Task: estimate the DFT-HSE06 result for SnS2 (P-3m1).
Answer: mean atomic volume 26.6 Å³ per atom

Q: What does DFT-r2SCAN give for MoTc2C2 (P-6m2)?
A: The mean atomic volume is 10.9 Å³ per atom.

Q: What does DFT-r2SCAN give for In6MoO12 (R3)?
A: The mean atomic volume is 12.9 Å³ per atom.

Task: estimate the DFT-r2SCAN result for Ac2Ti2O7 (Pnma).
Answer: mean atomic volume 13.3 Å³ per atom

Q: What does r²SCAN+rVV10 give for GeBr2Cl2 (F-43m)?
A: The mean atomic volume is 32.1 Å³ per atom.

Q: What does r²SCAN+rVV10 give for LaBiOSe2 (P4/nmm)?
A: The mean atomic volume is 24.9 Å³ per atom.

Q: What does r²SCAN+U give for MgMnGe3O8 (P63mc)?
A: The mean atomic volume is 10.7 Å³ per atom.

Q: What does DFT-r2SCAN give for Nb2Ge (I4/mcm)?
A: The mean atomic volume is 17.0 Å³ per atom.